Simulation summary

## K2TiTeO6 in Fm-3m, cubic
DFT-PBEsol results
lowest optical phonon at the zone centre (negative if imaginary): 156.0 cm⁻¹
mean electronic relative permittivity: 5.450
onset of strong absorption (10 per μm): 2.829 eV
reflectance at 589 nm: 20.34 %
refractive index at 589 nm: 2.643
extinction coefficient at 589 nm: 0.003

## Mg2AlNO2 in Cmc2_1, orthorhombic
DFT-PBEsol results
lowest optical phonon at the zone centre (negative if imaginary): 175.8 cm⁻¹
mean electronic relative permittivity: 3.598
long-wavelength refractive index (mean over directions): 1.897

## CrAu4 in I4/m, tetragonal
DFT-HSE06 results
remark: not the ground state
lowest optical phonon at the zone centre (negative if imaginary): 70.78 cm⁻¹

## Sc2RhNi in P4/mmm
MACE-MPA-0 (machine-learned potential) results
lowest optical phonon at the zone centre (negative if imaginary): 118.1 cm⁻¹

## Na2InGaS4 in I-4, tetragonal
DFT-r2SCAN results
lowest optical phonon at the zone centre (negative if imaginary): 89.83 cm⁻¹
mean electronic relative permittivity: 4.236
long-wavelength refractive index (mean over directions): 2.058
birefringence (extraordinary less ordinary index): 0.012

## YZrTi2P2 in I4mm, tetragonal
DFT-PBEsol results
lowest optical phonon at the zone centre (negative if imaginary): 148.6 cm⁻¹

## CaAuMnSi2 in I-4m2
MACE-MPA-0 (machine-learned potential) results
lowest optical phonon at the zone centre (negative if imaginary): 99.60 cm⁻¹

## In3AsSb2 in I-4m2, tetragonal
DFT-PBEsol results
lowest optical phonon at the zone centre (negative if imaginary): 36.39 cm⁻¹
mean lattice thermal conductivity at 300 K: 8.860 W/(m K)
lattice thermal conductivity across the c axis at 300 K: 9.405 W/(m K)
lattice thermal conductivity along the c axis at 300 K: 7.771 W/(m K)
mean lattice thermal conductivity at 300 K with a single isotope of each element: 8.890 W/(m K)

## alpha′-Ag3In in Pm-3m, -0.5% uniaxial strain along [111]
BEEF-vdW results
remark: doubtful: the k-mesh, or the interpolation on it, may be too coarse
lowest optical phonon at the zone centre (negative if imaginary): 82.96 cm⁻¹

## rhombohedral Al4C3 in R-3m, rhombohedral
PBEsol0 results
lowest optical phonon at the zone centre (negative if imaginary): 177.8 cm⁻¹

## InGa2SbAs2 in Imm2, orthorhombic
DFT-r2SCAN results
lowest optical phonon at the zone centre (negative if imaginary): 47.60 cm⁻¹
mean lattice thermal conductivity at 300 K: 14.26 W/(m K)
mean lattice thermal conductivity at 300 K with a single isotope of each element: 14.40 W/(m K)

## F in R-3m, rhombohedral, under 3 GPa
PBEsol+D3 results
lowest optical phonon at the zone centre (negative if imaginary): 58.71 cm⁻¹